DFT results

Co2P3O10 (P2_1/m) / r2SCANh / magnetic moment 0.00 μB/atom